compound & symmetry & functional & average DOS within approximately ±0.4 eV of the Fermi level [states/eV per atom] \\
\hline
Ag7Te3Se & Cm & DFT (LDA) & 0.345 \\